Simulation summary

| compound | symmetry | system | method | remark | result |
|---|---|---|---|---|---|
| W4GaGeC2 | P-6m2, no. 187 | - | GGA-PBEsol | - | density of states within about 0.2 eV of the Fermi level 0.463 states/eV per atom; shear modulus (Hill average) 100.7 GPa; Young's modulus (Hill average) 265.0 GPa; elastic constant C11 346.1 GPa; elastic constant C12 152.0 GPa; elastic constant C13 204.5 GPa |
| Zr2N2O | I4/mmm, no. 139 | ε_biax = -0.8% in the (001) plane | LDA (VWN) | - | calculated smallest direct gap 1.928 eV |
| Cu6SnMoSe4S4 | Imm2, no. 44 | - | GGA-PBEsol | without LO-TO splitting | highest zone-center phonon frequency 429 cm-1 |
| SrCaNI | P-3m1 | -0.5% biaxial strain in the (0001) plane | AM05 | - | volume 24 Å³/atom |
| GaAl3P2Sb2 | P-4m2, no. 115 | +2% [001] uniaxial strain | r2SCAN+D4+SOC | - | calculated band gap 0.9 eV |
| cubic perovskite RbMgCl3 | - | (110) biaxial strain, ε∥ = +1%, ε⊥ = 0 | PBEsol+D3 | without LO-TO splitting | highest zone-center phonon frequency 280 cm-1 |
| Hf2AlC MAX phase | - | - | r²SCAN | without LO-TO splitting | highest zone-center phonon frequency 600 cm-1 |
| TiIrRhSn | I-4m2, no. 119 | - | HSE | doubtful: differences from other cells or methods may come from unequal k-meshes, smearings or other settings; without LO-TO splitting | highest zone-center phonon frequency 267 cm-1 |